Simulation summary

Within DLPNO-CCSD(T)/CBS//B3LYP-D4 plus ωB97M-V/SMD solvation, the aqueous cleavage of the Si-H bond of Si(SiH3)(CH3)(OH)-H (a cluster model of silicon with carbon) by F⁻ (associative attack at 1 molar etchant, with 3 more water molecules included explicitly) (remark: this method missed its lab check; the change with temperature is unreliable) is found to have a log10 k (Eyring, per bond, k in s⁻¹, 80 °C, 1 M etchant) of -2.6.
Within r2SCAN-D4/SMD//B3LYP-D4, the aqueous oxidation of the Si-Si bond of SiH-Si across the dimer of a nine-atom cage cut from Si(100) and capped with H (a cluster model of silicon) by H2O2 (stepwise oxidative pathway, 1 M etchant, 3 added explicit waters) (remark: this method missed its lab check; the change with temperature is unreliable) is found to have a log10 k (Eyring, per bond, k in s⁻¹, 80 °C, 1 M etchant) of -2.5.
the aqueous cleavage of the In-O bond of In(OH)2(H2O)-OSn(OH)3 (a cluster model of an oxide of In, Ga, Zn or Sn, such as IGZO or ITO) by H2O2 (keeping its O-O bond) (3 further explicit waters, etchant at 1 mol/L, a path on which the metal first binds the new group) was studied in LC-ωPBE-D3(BJ)/SMD//B3LYP-D4 (remark: this method missed its lab check; the change with temperature is unreliable; the metal has fewer neighbors than in many solids, so may react far more easily than its film; the metal may hold too few waters; ωB97M-V's barriers on metals are below measured ones; forms with a further bridge, which can be much lower, were left out), where its log10 k (Eyring, per bond, k in s⁻¹, 80 °C, 1 M etchant) equals 6.8.
Within ωB97M-V/C-PCM//B3LYP-D4, silicon–chlorine bond scission in SiH₃-Cl on reaction with OH⁻ under aqueous conditions (1 M etchant, +3 explicit H2O, direct reaction, no adduct formed) (remark: this method missed its lab check; the change with temperature is unreliable; rough, as its top isn't a saddle) is found to have a log10 k (Eyring, per bond, k in s⁻¹, 80 °C, 1 M etchant) of 6.1.
the GeH₂(GeH₃)-GeH₃ + H₂O₂ reaction in water (Ge–Ge bond oxidation, Ge cluster model) (3 additional explicit water molecules, 1 M etchant, single-step oxidation) was studied in r2SCAN-D4/SMD//B3LYP-D4 (remark: this method missed its lab check; the change with temperature is unreliable; B3LYP-D4 and ωB97M-V disagree, so the saddle may be misplaced; ωB97M-V's barriers for Ge and SiGe are far above those from measured etch rates), where its log10 k (Eyring, per bond, k in s⁻¹, 80 °C, 1 M etchant) equals -4.6.
aqueous Si–H oxidation of SiH₂F-H with peracetic acid as the oxidant (stepwise oxidative pathway, 1 M etchant, 3 added explicit waters) was studied in r2SCAN-D4/SMD//B3LYP-D4 (remark: this method missed its lab check; the change with temperature is unreliable), where its log10 k (Eyring, per bond, k in s⁻¹, 80 °C, 1 M etchant) equals 5.6.
Si–N bond cleavage by aqueous OH⁻ in the silicon nitride cluster model Si(NH₂)(OH)₂-NH₂ (associative attack at 1 molar etchant, with 3 more water molecules included explicitly) was studied in LC-ωPBE-D3(BJ)/SMD//B3LYP-D4 (remark: this method missed its lab check; the change with temperature is unreliable; ωB97M-V's Si-N barriers are far below those from measured etch rates), where its log10 k (Eyring, per bond, k in s⁻¹, 80 °C, 1 M etchant) equals 3.3.
the aqueous oxidation of the Si-H bond of Si(AsH2)(SiH3)(OH)-H (a cluster model of silicon with arsenic) by HO2⁻ (3 further explicit waters, etchant at 1 mol/L, multistep oxidation) was studied in LC-ωPBE-D3(BJ)/SMD//B3LYP-D4 (remark: this method missed its lab check; the change with temperature is unreliable), where its log10 k (Eyring, per bond, k in s⁻¹, 80 °C, 1 M etchant) equals -2.1.
the aqueous oxidation of the Si-Si bond of SiH(SiH3)2-SiH3 (a cluster model of silicon) by H2O2 with F⁻ (3 additional explicit water molecules, 1 M preassociated etchant, stepwise oxidation) was studied in LC-ωPBE-D3(BJ)/SMD//B3LYP-D4 (remark: this method missed its lab check; the change with temperature is unreliable), where its lg(k/s⁻¹) per bond from Eyring theory at 80 °C and c(preassociated etchant) = 1 mol/L equals -8.6.
Within r2SCAN-D4/SMD//B3LYP-D4, cleavage of the Si–O bond by the oxygen atom of NH₂OH in a Si(OSiH₃)₃-OH cluster representing SiO₂ in water (associative attack at 1 molar etchant, with 3 more water molecules included explicitly) (remark: this method missed its lab check; the change with temperature is unreliable) is found to have a log10 k (Eyring, per bond, k in s⁻¹, 80 °C, 1 M etchant) of 0.1.
the aqueous GeH(GeH₃)₂-H + OH⁻ reaction (Ge–H scission in a cluster model of Ge) (no further explicit waters, etchant at 1 mol/L, direct path with no adduct) was studied in ωB97M-V/C-PCM//B3LYP-D4 (remark: this method missed its lab check; the change with temperature is unreliable; rough, as its top isn't a saddle; with so few waters the separated reactants lie too high, so the etchant seems too reactive; ωB97M-V's barriers for Ge and SiGe are far above those from measured etch rates), where its log10 k (Eyring, per bond, k in s⁻¹, 80 °C, 1 M etchant) equals 5.2.
the aqueous cleavage of the Ga-O bond of Ga(OH)F(H2O)-OGa(OH)2(H2O) (a cluster model of Ga2O3) by F⁻ (3 further explicit waters, etchant at 1 mol/L, a path on which the metal first binds the new group) was studied in r2SCAN-D4/SMD//B3LYP-D4 (remark: this method missed its lab check; the change with temperature is unreliable; the metal has fewer neighbors than in many solids, so may react far more easily than its film; the metal may hold too few waters; ωB97M-V's barriers on metals are below measured ones; forms with a further bridge, which can be much lower, were left out), where its log10 k (Eyring, per bond, k in s⁻¹, 80 °C, 1 M etchant) equals 9.2.